Ti$_2$Co$_4$GaAl (P4/mmm, tetragonal), Hg$_{\mathrm{Al}}$, 1-in-4 replacement / r²SCAN / a-axis lattice constant 4.119 Å / lattice parameter c 5.823 Å / average nearest-neighbor distance at the 8-coordinate dopant site 2.616 Å / relative change in mean atomic volume 1.514 %
Cu3BiSe4 (Pmn21), Zn substituting for Cu (site 1 of 2), 1 in 12 / LDA (remark: doubtful: it includes the strain energy of another functional's geometry) / substitution energy E$_{sub}$ -0.9 eV
Au$_2$SnSb$_2$ (R-3m, rhombohedral), (0001) slab, thickness t = 8.0 Å / PBEsol / density of states within about 0.2 eV of the Fermi energy 0.958 states/eV per atom
SnGe$_4$Se$_4$Te (R3m, rhombohedral), (11-20) slab, thickness t = 6.0 Å / PBEsol / ionization potential (IP) 4.7 eV
CsKScInO$_4$ (P-1, triclinic) / SevenNet-l3i5 (machine-learned potential) / B$_0$ 84 GPa
Mo$_2$WMn$_6$Si$_3$ (C2/m, monoclinic) / PET-OMat-S (machine-learned potential) / Hill shear modulus 119.3 GPa / VRH Young's modulus 310.6 GPa / highest phonon frequency at q = 0 for the cell used in the calculation 346.0 1/cm / mixing energy relative to WMn$_2$Si and MoMn$_2$Si in the P4/mmm structure 0.567 meV per atom / ν$_H$ 0.302 / speed of sound (longitudinal, polycrystalline) 6.837 km s⁻¹
Co$_2$BiO$_6$ (P-31m, trigonal), (11-20) slab, thickness t = 9.7 Å / PBEsol / surface energy per unit area 1.2 J m-2
Pt$_2$NiCu$_5$ (Pmmm, orthorhombic), Cu$_{\mathrm{Pt}}^{0}$, 32 atoms per supercell / HISS / density of states within about 0.4 eV of the Fermi energy 0.333 states/eV per atom
Sr$_2$NiCu (P6$_3$/mmc, hexagonal), (10-10) slab, thickness t = 7.2 Å / r²SCAN+rVV10 / surface energy per unit area 0.9 J m-2
LaZnAl (C2/m, monoclinic), (110) slab, thickness t = 7.9 Å / r²SCAN+SOC / WF 3.2 eV
Ba2Mg3AlGe4 (P-4m2) / PBEsol / density of states within about 0.4 eV of the Fermi energy 0.196 states/eV per atom
NaAg$_2$AsO$_4$ (I-42m, tetragonal) / OFR2 / computed lowest direct bandgap 0.656 eV
VPd4Cu3 (Pmma), neutral Pd-on-V antisite, 32-atom cell / PBEsol / density of states within about 0.4 eV of the Fermi energy 0.724 states/eV per atom / spin polarization around the Fermi energy 3.84 % / total spin moment per cell 0.556 μB / largest single-site spin moment (m$_{max}$) 0.320 μB
NaCl-type NpTe, (110) slab, thickness t = 8.6 Å / r²SCAN / WF 3.1 eV
InSn (Pmmn, orthorhombic), Zn$_{\mathrm{In}}$, dopant: Zn, 12.5% / PBEsol / density of states within about 0.4 eV of the Fermi energy 0.459 states/eV per atom
MgO2 (Pa-3), Ti substituting for Mg, 1 in 16 / r²SCAN+rVV10 / total spin moment per cell 2 μB / largest single-site spin moment (m$_{max}$) 0.773 μB